Computed values

| Compound | Symmetry | Case | Method | Minimum Cl-Mo distance [Å] | Minimum Cl-N distance [Å] | Cl–vacancy distance (vacancy on the nearest ideal Mo site) [Å] | Distance from Cl to the nearest N vacancy [Å] | Cl jump distance [Å] |
|---|---|---|---|---|---|---|---|---|
| MoN | Pnma | Cl migration by the interstitial mechanism, at rest Cl takes a site of N and pushes that atom out, at the highest saddle for diffusion in three dimensions, Cl next to 4 Mo and 5 N, host Mo/N displaced off the lattice sites | r²SCAN | 2.20 | 2.28 | 0.86 | 1.5 | 1.01 |